{"compound": "Ta4Nb2C5", "space_group": "C2/m", "system": "(1 1 0) surface, 9.0-Å-thick slab", "method": "r²SCAN", "electron work function [eV]": 3.6}